First-principles data

| crystal | system | theory | remark | transition level above valence band of amorphous Si4O5N2 (0/-1) [eV] | transition level below conduction band of amorphous Si4O5N2 (0/-1) [eV] |
|---|---|---|---|---|---|
| silicon monovacancy near the interface of Si4O5N2 with the (001) face of silicon | 8.9 Å deep on the Si side of interface 2, 4 Si bonds at the site | HSE06 | one site in one model; a nearby site is lower; a lower state of another sort isn't counted; a broken-symmetry spin state; this method missed its lab check | 2.90 | 3.10 |